Calculations on tetragonal As₂Ge₅Zn (space group P4̄m2) with HSE06 yield a calculated energy gap of 0.10 eV.

Calculations on cubic AlFe₂S₄ (space group Fd3̄m) with r²SCAN (remark: the magnetic order is undecided) yield a maximum atomic magnetic moment μ_max of 3.63 Bohr magnetons, a saturation magnetic polarisation Js of 0.00 T and a magnitude of the spin polarization at the Fermi level of 0.00 %.

Calculations on tetragonal Be₁₅O₁₆Zn (space group P4̄m2) with HSE06 yield a calculated energy gap of 4.94 eV.

With r2SCAN+rVV10, we obtain for a (112)-oriented surface of tetragonal AlInP₂ (space group P4̄m2) an ionization potential (IP) of 5.74 eV.

With r²SCAN, we obtain for Ti4AlSiN2 (space group Pmma) an average volume per atom of 12.6 Å^3/atom.

With r²SCAN, we obtain for the (101) surface of Mg2ZnGa4 (space group I4/mmm) a surface formation energy of 0.77 J m⁻².

With r²SCAN, we obtain for a (001)-oriented surface of tetragonal AsHf₄Si₃Te₄ (space group P4̄2m) a work function Φ of 4.65 eV.

With r2SCANh, we obtain for monoclinic O₆PbV₂ (space group C2/m) an average volume per atom of 15.2 Å^3/atom.